First-principles data

crystal; space group; functional; volume [Å^3/atom]
VCoTl2Cl6; Pc; r2SCAN+U+rVV10; 24.2
Sc2ClF5; Pm; r2SCAN+rVV10; 18.9